Simulation summary

According to rev-vdW-DF2, SiBr2CH3* → CH3* + SiBr2* on Si-terminated C54-TiSi2(111) has a stretched C-Si bond length in the TS geometry (bond breaking) of 2.28 angstrom, a magnitude of the TS imaginary frequency with the slab atoms held fixed of 217 cm^-1, a q_ads(TS), net Bader charge of -0.62 e and a ZPE correction to Ea,fwd of -0.04 eV.

According to rev-vdW-DF2, the reaction cyclo[C(CH2CH3)(SiH2)CHCHCHCH]* → (EtCp)* + SiH2* on Ni/Si-terminated NiSi(010) (axes b < a < c) has a stretched C-Si bond length in the TS geometry (bond breaking) of 2.58 angstrom, a magnitude of the TS imaginary frequency with the slab atoms held fixed of 212 cm^-1, a q_ads(TS), net Bader charge of -1.30 e and a ZPE correction to Ea,fwd of -0.07 eV.